Computed values

The point defect Ta$_{\mathrm{i}}$ in baddeleyite-type HfO$_2$ (charge -2, spin 1/2, about C1 symmetry, nucleus: Hf with 7 O at 2.03 to 2.28 Å, 4.32 Å from the atom with the most spin) was studied in DD-PBE0 on HSE06 geometries (remark: hardly checked against measurements for such a metal; this charge is never the stable one; the orbital term is left out, and may be large; the isotropic part lacks core polarization), where its isotropic ¹⁷⁷Hf hyperfine coupling a equals 14.3 MHz and its axial ¹⁷⁷Hf hyperfine coupling b (A∥ = a + 2b) equals 0.45 MHz. Within a mean-field microkinetic model on optB88-vdW//rev-vdW-DF2 (worse than guessing on published processes), thermal ALD of NiAl on Al/Ni-terminated NiAl(110) using sequential pulses of Ni(iPr-dad)2, AlCl3 and H2 (doses: 10 Pa for 2 s then 100 Pa for 10 s then 100 Pa for 10 s, with 5 s purges, iPr-dad: 1,4-diisopropyl-1,4-diazabutadiene) (remark: this model missed its lab check; the model has no sink for the precursor's carbon, so any that stays limits growth; self-limited growth, off the film's composition, with solid AlN favoured) is found to have a net Al growth per cycle (400 °C) of 0.12 atoms/nm² and a net Ni growth per cycle (400 °C) of 0.35 atoms/nm². Within RPBE on r2SCAN geometries, Ir_W in a-WN (averaged over sites) (remark: not checked against measurements; a learned potential made the glass; some hops differ from the host atom's; only 2 sites gave a value; sites were chosen for an easy hop of the host's atom) is found to have a binding energy to a neighbouring W vacancy (positive if they attract) of 0.23 eV and an activation energy of the vacancy hop relative to W's own (barrier difference less binding) of -0.26 eV. SiF$_4$_ads → SiF$_3$_ads + F_ads on silicon-terminated tetragonal MoSi$_2$(112) was studied in optB88-vdW//rev-vdW-DF2 (remark: the same calculation in rev-vdW-DF2 missed its lab check; DFT didn't follow the whole path), where its activation barrier from the adsorbed reactant equals 0.80 eV and its energy of the transition state relative to the gas-phase reactant equals 0.51 eV. the gas-phase ion-pair formation e⁻ + AlMe3(NHMe2) → AlMe2(NHMe2)⁺ + CH3⁻ + e⁻ was studied in ωB97M-V//ωB97X-D3(BJ) (remark: not checked against measurements), where its thermochemical threshold energy at 0 K equals 8.32 eV. the dissociation of C$_2$H$_5$NO$_2$ into H⁺ and C$_2$H$_4$NO$_2$⁻ in aqueous solution (ligand, in any protonation state: glycinate) was studied in LC-ωPBE-D3(BJ)/SMD//B3LYP-D4 with no outer waters and a literature proton hydration energy (remark: the same calculation in ωB97M-V/SMD missed its lab check; the method's mean absolute error on like measurements is 3.8 log units), where its pKa at 25 °C equals 12.3. Within r2SCAN with HSE06 band edges, the point defect N$_{\mathrm{i}}$ in 3C-SiC in F$\bar{4}$3m (dopant-favourable growth limit, μ_N − μ_N(elemental) = -1.79 eV) (remark: a lower state may be missing; an unsure finite-size correction; not checked against measurements) is found to have a formation energy with Fermi level at valence band top (charge +3) of 4.67 eV. The reaction Si-H* + MoCl5 → Si-MoCl4* + HCl on α-cristobalite SiO$_2$(101) with a surface Si-H density of 4.9 nm⁻² (1.63 nm² supercell, gas pressure 10 Pa) was studied in transition-state theory on optB88-vdW//r2SCAN+rVV10 (remark: r2SCAN+rVV10 missed its lab check on sticking probabilities; with estimated vibrations), where its log10 of the rate constant of the reaction from the adsorbed state in s⁻¹ (250 °C) equals -1.0. Within HSE06 ΔSCF on r2SCAN geometries, a Ga atom (neighbours O at 1.81, 1.84 and 1.87 Å; H at 1.63 Å; nearest metal Zn at 3.03 Å; 1.63 Å from the defect) at an O vacancy holding one H (charge +1; as H on metal; the missing O was bonded to 2 In and 1 Ga; nearest metals Ga at 1.8 Å, In at 2.3 Å, In at 2.7 Å, Zn at 3.2 Å and In at 3.5 Å) in amorphous InGaZnO4 of low density (4.75 g/cm³) (remark: not checked against measurements; a learned potential made the glass; without the cell's charged background, about 0.2 eV higher per unit of positive charge) is found to have a core-level Ga 2p binding-energy shift (relative to its element's mean in the defect-free film) of 0.46 eV. Within HSE06 ΔSCF on r2SCAN+rVV10 geometries, a Hf atom (bonded to 3 N and 5 C, and to Si of the surface) of intact adsorbed HfCp(NMe2)3 on bare Si(100) in the p(2×2) buckled-dimer reconstruction (surface concentration Γ = 0.85 nm⁻²) (remark: its lab check passed, but had no case like this; partly dissociated, with a bond stretched by over 18%; its calibration, in a metal, may not carry over; less sure, as electrons probably drifted into a level that the hole pulls down; less sure for a transition metal in a compound) is found to have a core-level Hf 4f7/2 binding energy (from the vacuum level of the adsorbate-free surface, calibrated to one measured line) of 21.56 eV. C on O's site next to C on O's site in beta-Ga2O3 in C2/m (charge -2, on the O site with 3 Ga at 1.84 to 1.94 Å, atom: C with 1 C at 1.58 Å and 3 Ga at 1.91 to 1.96 Å, part of the defect) was studied in r2SCAN ΔSCF (remark: such values missed their lab check), where its initial-state part of the C 1s shift (relative to interstitial C at charge +4) equals -9.43 eV. Within r2SCAN+rVV10, the removal of one surface atom as PtBr4(g) on Br-covered Pt(111) at a coverage of 11.2 Br atoms/nm², starting from the clean surface (simulation cell with a 0.80 nm² cross-section parallel to the surface) (remark: not checked against measurements; a rebuilt layer, which a real surface needn't reach; an upper bound; r2SCAN+rVV10's magnetism here may be an artefact) is found to have a removal energy (at the easiest site found, with any ligands taken from the surface) of 3.25 eV. gaseous Mo(EtCp)(CO)(NO) (name: carbonyl(ethylcyclopentadienyl)(nitrosyl)molybdenum) was studied in binary-encounter-Bethe (BEB) theory on Hartree-Fock orbitals with an ωB97M-V threshold (remark: not checked against measurements; its ionization threshold is unsure; Hartree-Fock's electronic state may differ from DFT's), where its total electron-impact ionization cross section at 8 eV equals 0.218 Å², its total electron-impact ionization cross section at 10 eV equals 1.09 Å², its total electron-impact ionization cross section at 12 eV equals 2.52 Å², its total electron-impact ionization cross section at 15 eV equals 4.70 Å², its total electron-impact ionization cross section at 20 eV equals 9.50 Å² and its total electron-impact ionization cross section at 30 eV equals 17.4 Å². Si substituting for Co at the asymmetric 61.9° grain boundary (1 -5 5)/(-7 -1 1) (Σ17) in fluorite CoSi2 (antisites at 3.96 at./nm² in the lowest-energy distribution found) was studied in RPBE (remark: not checked against measurements), where its segregation energy from a substitutional site in bulk CoSi2 (negative if bound) (mean per antisite atom) equals -0.41 eV. Within HSE06 + Boltzmann transport with a constant mean free path, D022 Al$_3$Ti (crystal structure from r2SCAN) (remark: the same calculation in r2SCAN missed its lab check; a component's sign depends on the scattering that is assumed) is found to have an ordinary weak-field Hall coefficient at 295 K (negative if electron-like) (field along a) of 2.00 ×10⁻¹⁰ m³/C, an ordinary weak-field Hall coefficient at 295 K (negative if electron-like) (field along c) of 2.76 ×10⁻¹⁰ m³/C and an ordinary weak-field Hall coefficient at 295 K (negative if electron-like) (averaged over directions) of 2.26 ×10⁻¹⁰ m³/C. Within RPBE//rev-vdW-DF2, CHC adlayer on the Ru(0001) surface (1.02 nm² of surface per periodic cell) (remark: lies above a mixture of thinner and denser layers in rev-vdW-DF2) is found to have a mean formation energy per adsorbate (8.8 per nm², against CH4(g) and H2(g)) of 3.80 eV. Within r2SCAN+rVV10, the reaction BuPO3H2 → C4H10O3P* + H* (by C-H scission; BuPO3H2 = butylphosphonic acid) on clean Cu(111) surface (cell footprint 1.48 nm²) is found to have a Bader charge of the reacting Cu atom at the transition state of 0.16 e, a Bader charge of the reacting C atom at the transition state of -0.90 e and a Bader charge of the reacting H atom at the transition state of -0.10 e. The point defect H$_{\mathrm{P}}$ in c-BP (charge q = 0, with off-site relaxation of H) was studied in HSE06 (partly with r2SCAN force constants) + T-matrix and Boltzmann transport (remark: the same calculation in r2SCAN missed its lab check; from a small supercell, whose images affect the defect strongly), where its lattice thermal conductivity at 300 K (1e17 defects/cm³) equals 532 W/(m K), its lattice thermal conductivity at 300 K (1e18 defects/cm³) equals 504 W/(m K), its lattice thermal conductivity at 300 K (1e19 defects/cm³) equals 367 W/(m K), its lattice thermal conductivity at 300 K (1e20 defects/cm³) equals 159 W/(m K) and its lattice thermal conductivity at 300 K (1e21 defects/cm³) equals 51.9 W/(m K). Within HSE06 + transition-state theory with r2SCAN prefactors, vacant O site in amorphous In–Ga–Zn oxide (In:Ga:Zn = 10:1:1) (independent structural model 3 with 177 atoms) (remark: a learned potential made the glass; not checked against measurements; corrected for the glass's own relaxation) is found to have a log10 of the defect's diffusivity in cm²/s (charge +2, at 100 °C) of -19.8, a log10 of the defect's diffusivity in cm²/s (charge +2, at 200 °C) of -15.7, a log10 of the defect's diffusivity in cm²/s (charge +2, at 300 °C) of -13.1 and a log10 of the defect's diffusivity in cm²/s (charge +2, at 400 °C) of -11.3. Within PBE0-D3(BJ)//ωB97X-D3(BJ), the gas-phase electron-impact dissociative ionization GeH$_2$(OH$_2$) + e⁻ → H⁺ + GeH(OH$_2$) + 2e⁻ (remark: not checked against measurements) is found to have a thermochemical threshold energy at 0 K of 16.51 eV. Within PBE0-D3(BJ)//ωB97X-D3(BJ), the gas-phase ion-pair formation e⁻ + InF3(PMe3) → InF2(PMe3)⁺ + F⁻ + e⁻ (remark: not checked against measurements) is found to have a thermochemical threshold energy at 0 K of 8.01 eV. The reaction Ru(tmm)(CO)3 → Ru(tmm)(CO)2* + CO* (Ru(tmm)(CO)3 = tricarbonyl(trimethylenemethane)ruthenium) at a full inhibitor layer of aniline (bound by aniline → C6H6N* + ½ H2; 2.6 per nm²), less one molecule per cell, on clean Mo(110) surface (1.54 nm² supercell, gas pressure 10 Pa) was studied in transition-state theory on r2SCAN+rVV10 (remark: not checked against measurements; from a constrained structure, not a true saddle; with estimated vibrations), where its Arrhenius activation energy of the reaction from the adsorbed state (250 °C) equals 1.63 eV, its log10 of the prefactor of the reaction from the adsorbed state in s⁻¹ (250 °C) equals 13.1, its log10 of the rate constant of the reaction from the adsorbed state in s⁻¹ (250 °C) equals -2.6, its log10 of the reverse rate constant in s⁻¹ (250 °C) equals 8.0 and its log10 of the forward rate per site in s⁻¹, ignoring the reverse reaction (250 °C) equals -2.6. The reaction [C6H6N]* + MoCl5 → Cl* + [C6H6N]MoCl4 at a full inhibitor layer of aniline (bound by aniline → C6H6N* + ½ H2; 4.5 per nm²) on pristine (100) surface of TiN (cell footprint 1.78 nm²) was studied in optB88-vdW//r2SCAN+rVV10 (remark: not checked against measurements; other bonds change too; the top may be a constrained point on the way into the layer), where its transition-state energy (relative to the separated reactants) equals 0.72 eV. gaseous Hf(MeCp) (name: (methylcyclopentadienyl)hafnium) was studied in ωB97M-V//ωB97X-D3(BJ) (remark: a ground state's spin is unsure; spin-contaminated), where its change in the cation's energy on relaxing from the neutral's geometry equals -0.04 eV.